Computed values

Q: What does r2SCAN+U give for cubic MnZrF6 (Fm-3m)?
A: The net magnetization is 0.00 μB/atom.

Task: estimate the DFT (r2SCAN) result for La2Al2Si (Cmcm).
Answer: net magnetization 0.11 μB/atom

Task: estimate the DFT (r2SCAN) result for La3Fe2B2N3 (I4/mmm).
Answer: net magnetization 0.30 μB/atom

Q: What does r2SCAN+U give for PbNp(PO4)2 (R-3)?
A: The net magnetization is 0.25 μB/atom.

Task: estimate the DFT (r2SCAN) result for MgOsF6 (R-3).
Answer: net magnetization 0.25 μB/atom

Q: What does r2SCAN+rVV10 give for CsMnUS3 (Cmcm)?
A: The net magnetization is 0.33 μB/atom.

Task: estimate the r2SCAN+U result for Ba2MnTaO6 (Pnma).
Answer: net magnetization 0.00 μB/atom

Task: estimate the DFT (r2SCAN) result for Sc2Mg5Zr (I4/mmm).
Answer: net magnetization 0.12 μB/atom

Task: estimate the r2SCAN+rVV10 result for NpI4Cl (I4/m).
Answer: net magnetization 0.00 μB/atom

Task: estimate the DFT (r2SCAN) result for CrFe7Al4 (P-3m1).
Answer: net magnetization 0.00 μB/atom

Q: What does r2SCAN+rVV10 give for BaOsO4Br (C2/m)?
A: The net magnetization is 0.00 μB/atom.

Task: estimate the r2SCAN+U result for K4U3MoO12 (I4/mmm).
Answer: net magnetization 0.20 μB/atom